First-principles data

Q: What does HSE give for the (1 1 -1) face of C10H8O6Zn (C2/c, no. 15) (outermost layer O (out of CO), subsurface half a plane of H, half a plane of H, H, H, C (out of CO) and C, from the bulk band edges)?
A: The ionization energy is 6.92 eV.

Task: estimate the r²SCAN with HSE06 band edges result for F(O) in ordered Ba1.5Sr0.5ZnWO6 (R3m, no. 160) (9b (0.17, 0.83, 0.58)) (remark: further charges may be stable).
Answer: transition level above valence band (+1/0) 3.67 eV and transition level below conduction band (+1/0) 0.82 eV

Task: estimate the HSE result for F(O) in LaSbO4 (P2_1/c, no. 14) (4e site (0.09, 0.12, 0.33)).
Answer: transition level above valence band (+1/-1) 3.65 eV and transition level below conduction band (+1/-1) 1.31 eV

Task: estimate the r²SCAN with HSE06 band edges result for V(O) in orthorhombic Lu2Mo3O12 (crystallographic site 8d, x/a = 0.24, y/b = 0.32, z/c = 0.48).
Answer: transition level above valence band (+2/+1) 3.47 eV, transition level below conduction band (+2/+1) 2.02 eV, transition level above valence band (+1/0) 3.88 eV and transition level below conduction band (+1/0) 1.60 eV